LDA gives antiperovskite Ca3PbO (Pm-3m) a maximum zone-centre phonon frequency ω_max of the modelled cell of 359.0 cm⁻¹.
SevenNet-0 (machine-learned potential) gives Ta3Fe3Ni3AlGa2 (Imm2) a maximum zone-centre phonon frequency ω_max of the modelled cell of 299.3 cm⁻¹ and a TaFeNiAl–TaFeNiGa mixing energy (F-43m endmembers as reference) of -3.555 meV per atom.
SevenNet-l3i5 (machine-learned potential) gives FePd₂Pt (P4/mmm) a maximum zone-centre phonon frequency ω_max of the modelled cell of 236.0 cm⁻¹ and a FePt₃–FePd₃ mixing energy (Pm-3m endmembers as reference) of -4.106 meV per atom.
r²SCAN gives cubic CdO₂ a maximum zone-centre phonon frequency ω_max of the modelled cell of 873.0 cm⁻¹.
LDA predicts that Y₂SeSCl₂ (Pmm2) has a maximum zone-centre phonon frequency ω_max of the modelled cell of 283.3 cm⁻¹.
GGA-PBEsol gives Hf₃ZrO₈ (I-42m) a maximum zone-centre phonon frequency ω_max of the modelled cell of 706.9 cm⁻¹ and a HfO₂–ZrO₂ mixing energy (P42/nmc endmembers as reference) of 0.666 meV per atom.
GGA-PBEsol predicts that RuRhSn4 (I422) has a maximum zone-centre phonon frequency ω_max of the modelled cell of 237.1 cm⁻¹.
r²SCAN predicts that W3Nb2MoRu3Ni3 (P-1) has a maximum zone-centre phonon frequency ω_max of the modelled cell of 253.7 cm⁻¹ and a WMoRuNi–WNbRuNi mixing energy (Pmmm endmembers as reference) of -4.697 meV per atom.
r²SCAN predicts that Bi₇Sb (R3m) has a maximum zone-centre phonon frequency ω_max of the modelled cell of 128.9 cm⁻¹ and a mixing energy relative to Bi and Sb in the R-3m structure of -0.109 meV per atom.
r2SCAN+D3(BJ) predicts that LiScI₄ (P2/m) has a maximum zone-centre phonon frequency ω_max of the modelled cell of 282.3 cm⁻¹.
r²SCAN predicts that MgCd2Se2Te (Imm2) has a maximum zone-centre phonon frequency ω_max of the modelled cell of 281.0 cm⁻¹.
r²SCAN predicts that FrNaSe (P4/nmm) has a maximum zone-centre phonon frequency ω_max of the modelled cell of 197.9 cm⁻¹.